DFT results

Hf2V4Al3C3 (C2/c) | r²SCAN | net magnetic moment μ: 0.00 Bohr magnetons per atom
AgGa5S8 (P-4) | r²SCAN+rVV10 | net magnetic moment μ: 0.00 Bohr magnetons per atom
Nb11Pd9Te4 (No. 12) | r²SCAN | net magnetic moment μ: 0.00 Bohr magnetons per atom
Pt5In3 (R3m) | r²SCAN | net magnetic moment μ: 0.00 Bohr magnetons per atom
BaAl2C2 (Amm2) | r²SCAN | net magnetic moment μ: 0.00 Bohr magnetons per atom
P6Pt2Si (No. 14) | r²SCAN | net magnetic moment μ: 0.00 Bohr magnetons per atom
Ge2O6Sn (No. 136) | r²SCAN+U | net magnetic moment μ: 0.00 Bohr magnetons per atom
LiMnTa2O6 (R3) | r²SCAN | net magnetic moment μ: 0.40 Bohr magnetons per atom